DFT results

At the RPBE on r²SCAN geometries level, a substitutional Mn impurity at the Hf site (MnHf) in cubic HfC (Fm3̄m) (remark: not checked against measurements) shows a solution energy (against bulk Mn and bulk Hf) of 3.51 eV.